Q: What does HSE06 give for MgZn2In2Se6 (P1) (+2% biaxial strain in the (100) plane) (remark: without LO-TO splitting)?
A: The maximum zone-center phonon frequency (no LO-TO splitting) is 305 cm-1.

Task: estimate the SOGGA result for cubic Ca3AlO (Pm-3m, #221).
Answer: lowest optical phonon frequency at Γ (imaginary shown as negative) 149.2 cm-1

Task: estimate the mBJ result for monoclinic Pb3Sn3SeS5 (Cm, #8) (+1.5% isotropic strain within the (100) plane).
Answer: calculated band gap 1.08 eV

Task: estimate the r²SCAN+rVV10 result for orthorhombic ZnYGaSn (Pmmm, #47).
Answer: calculated band gap 0.00 eV